Computed values

formula  case  functional  remark  result
gas-phase abstraction Si(CH3)3(N(CH3)2) + O → Si(CH3)3(N(CH2)(CH3)) + OH  -  PBE0-D3(BJ)//ωB97X-D3(BJ)  -  ΔH_rxn at 298 K -58.1 kJ mol⁻¹
gas-phase silylation reaction RhCl3 + SiHCl3 → Rh(SiCl3)Cl2 + HCl  -  ωB97M-V//ωB97X-D3(BJ)  not checked against measurements; a ground state's spin is unsure  ΔH_rxn at 298 K -90.1 kJ mol⁻¹; Gibbs free energy of reaction at 100 °C and 1 bar -82.0 kJ mol⁻¹; Gibbs free energy of reaction at 200 °C and 1 bar -79.3 kJ mol⁻¹; Gibbs free energy of reaction at 300 °C and 1 bar -76.6 kJ mol⁻¹; Gibbs free energy of reaction at 400 °C and 1 bar -73.9 kJ mol⁻¹
gas-phase protolysis Pt(CH2CHCH2)2 + CH3C(O)OH → Pt(CH2CHCH2)(CH3C(O)O) + CH3CHCH2  -  CCSD(T)//ωB97X-D3(BJ)  the same calculation in ωB97M-V missed its lab check on transition metals' reaction enthalpies  ΔH_rxn at 298 K -7.1 kJ mol⁻¹
gas-phase reaction In(OH)2F + H2O → In(OH)3 + HF  -  PBE0-D3(BJ)//ωB97X-D3(BJ)  -  ΔH_rxn at 298 K 30.4 kJ mol⁻¹
gas-phase reaction PtF6 + PH3 → Pt(PH2)F5 + HF  -  CCSD(T)//ωB97X-D3(BJ)  the same calculation in ωB97M-V missed its lab check on transition metals' reaction enthalpies; a species has a lower, rearranged form; strong spin-orbit coupling is left out; a species is a high-lying triplet, not what would really form  ΔH_rxn at 298 K -251.4 kJ mol⁻¹
gas-phase ligand exchange Ti(N(CH3)2)2Cl2 + BH3 → TiH(N(CH3)2)Cl2 + BH2N(CH3)2  -  ωB97M-V//ωB97X-D3(BJ)  not checked against measurements  ΔH_rxn at 298 K -47.4 kJ mol⁻¹; Gibbs free energy of reaction at 100 °C and 1 bar -54.8 kJ mol⁻¹; Gibbs free energy of reaction at 200 °C and 1 bar -57.3 kJ mol⁻¹; Gibbs free energy of reaction at 300 °C and 1 bar -59.9 kJ mol⁻¹; Gibbs free energy of reaction at 400 °C and 1 bar -62.4 kJ mol⁻¹
gas-phase reaction of the precursor Rh(hfac)(CO) with the co-reactant SiH2Cl2, giving RhH(SiHCl2)(hfac)(CO) by oxidative addition  hfac: hexafluoroacetylacetonate  r2SCAN-D4//ωB97X-D3(BJ)  the same calculation in ωB97M-V missed its lab check on transition metals' reaction enthalpies  ΔH_rxn at 298 K -202.0 kJ mol⁻¹
GaH(C2H5)2 + AlH3 → GaH2(C2H5) + AlH2(C2H5) (gas-phase ligand exchange)  -  CCSD(T)//ωB97X-D3(BJ)  not checked against measurements  ΔH_rxn at 298 K -1.9 kJ mol⁻¹
protolytic ligand substitution of HfF4(g) with (CH3)2NNH2(g) that produces Hf(CH3N(CH3)NH)F3(g) and releases HF(g)  -  PW6B95-D3(BJ)//ωB97X-D3(BJ)  the same calculation in ωB97M-V missed its lab check on transition metals' reaction enthalpies  ΔH_rxn at 298 K 48.7 kJ mol⁻¹
TaHF4 + SiH4 → TaH2F3 + SiH3F (gas-phase ligand exchange)  -  CCSD(T)//ωB97X-D3(BJ)  not checked against measurements  ΔH_rxn at 298 K 62.6 kJ mol⁻¹
TaH3Cl2 + SiH4 → TaH4Cl + SiH3Cl (gas-phase ligand exchange)  -  ωB97M-V//ωB97X-D3(BJ)  not checked against measurements  ΔH_rxn at 298 K 116.1 kJ mol⁻¹; Gibbs free energy of reaction at 100 °C and 1 bar 108.5 kJ mol⁻¹; Gibbs free energy of reaction at 200 °C and 1 bar 106.2 kJ mol⁻¹; Gibbs free energy of reaction at 300 °C and 1 bar 103.9 kJ mol⁻¹; Gibbs free energy of reaction at 400 °C and 1 bar 101.5 kJ mol⁻¹
the gas-phase ligand exchange CoCl2 + Si2H6 → CoHCl + SiH3SiH2Cl  -  CCSD(T)//ωB97X-D3(BJ)  not checked against measurements  ΔH_rxn at 298 K 73.5 kJ mol⁻¹
the gas-phase addition OsO4 + HI → OsO3(OH)I  -  r2SCAN-D4//ωB97X-D3(BJ)  not checked against measurements  ΔH_rxn at 298 K 37.4 kJ mol⁻¹
gas-phase reaction Mo(CO)5 + Si(OH)(NH2)3 → MoH(OSi(NH2)3)(CO)5  second reactant: a molecular model of a silanol on nitride; surface modeled: silicon nitride  PBE0-D3(BJ)//ωB97X-D3(BJ)  not checked against measurements; the path may end in a higher isomer of the product  ΔH_rxn at 298 K 11.1 kJ mol⁻¹
the gas-phase protolysis Pt(CH3)3Cp + CH3C(O)OH → Pt(CH3C(O)O)(CH3)2Cp + CH4  -  ωB97M-V//ωB97X-D3(BJ)  this method missed its lab check on transition metals' reaction enthalpies  ΔH_rxn at 298 K -18.3 kJ mol⁻¹; Gibbs free energy of reaction at 100 °C and 1 bar -1.7 kJ mol⁻¹; Gibbs free energy of reaction at 200 °C and 1 bar 3.0 kJ mol⁻¹; Gibbs free energy of reaction at 300 °C and 1 bar 7.8 kJ mol⁻¹; Gibbs free energy of reaction at 400 °C and 1 bar 12.7 kJ mol⁻¹
gas-phase reaction IrCl3 + HCOOH → Ir(HCOO)Cl2 + HCl  -  PW6B95-D3(BJ)//ωB97X-D3(BJ)  the same calculation in ωB97M-V missed its lab check on transition metals' reaction enthalpies; strong spin-orbit coupling is left out  ΔH_rxn at 298 K -20.9 kJ mol⁻¹
gas-phase reaction Ta(NH2)3Cl2 + NH3 → Ta(NH2)4Cl + HCl  -  r2SCAN-D4//ωB97X-D3(BJ)  the same calculation in ωB97M-V missed its lab check on transition metals' reaction enthalpies  ΔH_rxn at 298 K 73.1 kJ mol⁻¹
gas-phase reaction of Zr(N(CH3)2)4 with N2H4 to form Zr(N(CH3)2)3(NH2NH) and HN(CH3)2  -  ωB97M-V//ωB97X-D3(BJ)  this method missed its lab check on transition metals' reaction enthalpies  ΔH_rxn at 298 K -29.2 kJ mol⁻¹; Gibbs free energy of reaction at 100 °C and 1 bar -31.9 kJ mol⁻¹; Gibbs free energy of reaction at 200 °C and 1 bar -33.5 kJ mol⁻¹; Gibbs free energy of reaction at 300 °C and 1 bar -35.1 kJ mol⁻¹; Gibbs free energy of reaction at 400 °C and 1 bar -36.9 kJ mol⁻¹
the gas-phase protolysis Pt(CH3)3Cp + CH3CH2OH → Pt(CH3CH2O)(CH3)2Cp + CH4  -  PBE0-D3(BJ)//ωB97X-D3(BJ)  the same calculation in ωB97M-V missed its lab check on transition metals' reaction enthalpies  ΔH_rxn at 298 K 25.4 kJ mol⁻¹
the gas-phase protolysis Rh(EtCp)(CO)2 + N2H4 → Rh(NH2NH)(CO)2 + EtCpH  EtCpH: 1-ethylcyclopentadiene  ωB97M-V//ωB97X-D3(BJ)  this method missed its lab check on transition metals' reaction enthalpies  ΔH_rxn at 298 K 95.2 kJ mol⁻¹; Gibbs free energy of reaction at 100 °C and 1 bar 88.1 kJ mol⁻¹; Gibbs free energy of reaction at 200 °C and 1 bar 85.8 kJ mol⁻¹; Gibbs free energy of reaction at 300 °C and 1 bar 83.5 kJ mol⁻¹; Gibbs free energy of reaction at 400 °C and 1 bar 81.0 kJ mol⁻¹
the gas-phase protolysis InCp + N2H4 → In(NH2NH) + CpH  -  CCSD(T)//ωB97X-D3(BJ)  -  ΔH_rxn at 298 K 115.9 kJ mol⁻¹
the gas-phase ligand exchange SiF3CH2CH3 + Zn(C2H5)2 → SiF2(CH2CH3)2 + Zn(C2H5)F  -  ωB97M-V//ωB97X-D3(BJ)  not checked against measurements  ΔH_rxn at 298 K 31.7 kJ mol⁻¹; Gibbs free energy of reaction at 100 °C and 1 bar 34.6 kJ mol⁻¹; Gibbs free energy of reaction at 200 °C and 1 bar 35.1 kJ mol⁻¹; Gibbs free energy of reaction at 300 °C and 1 bar 35.6 kJ mol⁻¹; Gibbs free energy of reaction at 400 °C and 1 bar 36.1 kJ mol⁻¹
homogeneous gas reaction GeH4 + CF3 → GeH3 + CHF3 (abstraction route)  -  PBE0-D3(BJ)//ωB97X-D3(BJ)  -  ΔH_rxn at 298 K -80.5 kJ mol⁻¹
the gas-phase abstraction B(CH3)3 + CF3 → B(CH2)(CH3)2 + CHF3  -  CCSD(T)//ωB97X-D3(BJ)  -  ΔH_rxn at 298 K -46.5 kJ mol⁻¹
gas-phase reaction WO(OH)3F + H2O → WO(OH)4 + HF  -  PBE0-D3(BJ)//ωB97X-D3(BJ)  the same calculation in ωB97M-V missed its lab check on transition metals' reaction enthalpies  ΔH_rxn at 298 K 45.2 kJ mol⁻¹
the gas-phase ligand exchange Rh(EtCp)(CO)2 + AlH3 → RhH(CO)2 + AlH2(EtCp)  -  r2SCAN-D4//ωB97X-D3(BJ)  not checked against measurements  ΔH_rxn at 298 K 95.8 kJ mol⁻¹
gas-phase reaction SiCl3OH + H2O → SiCl2(OH)2 + HCl  -  r2SCAN-D4//ωB97X-D3(BJ)  -  ΔH_rxn at 298 K -22.8 kJ mol⁻¹
gas-phase reaction Sn(CH3O)2(CH3)2 + CH3OH → Sn(CH3O)3(CH3) + CH4  -  PBE0-D3(BJ)//ωB97X-D3(BJ)  -  ΔH_rxn at 298 K -38.8 kJ mol⁻¹
the gas-phase protolysis Mo(CH2CHCH2)Cp(CO)2 + (CH3)2NNH2 → Mo(CH3N(CH3)NH)Cp(CO)2 + CH3CHCH2  -  PW6B95-D3(BJ)//ωB97X-D3(BJ)  the same calculation in ωB97M-V missed its lab check on transition metals' reaction enthalpies  ΔH_rxn at 298 K 0.7 kJ mol⁻¹
gas-phase silylation reaction MoO2I2 + SiHCl3 → MoO2(SiCl3)I + HI  -  r2SCAN-D4//ωB97X-D3(BJ)  not checked against measurements; a species has a lower, rearranged form  ΔH_rxn at 298 K 125.9 kJ mol⁻¹
the gas-phase ligand exchange Nb(C2H5)F4 + Zn(C2H5)2 → Nb(C2H5)2F3 + Zn(C2H5)F  -  r2SCAN-D4//ωB97X-D3(BJ)  not checked against measurements  ΔH_rxn at 298 K 47.0 kJ mol⁻¹
the gas-phase reaction Hf(MeCp)2(CH3)2 + cyclo[NHSiH2NHSiH2] → Hf(NHSiH2NHSiH2CH3)(MeCp)2(CH3)  second reactant: a molecular model of a silazane ring of two Si; surface modeled: silicon nitride  r2SCAN-D4//ωB97X-D3(BJ)  not checked against measurements; a structure keeps a stray imaginary mode  ΔH_rxn at 298 K -155.2 kJ mol⁻¹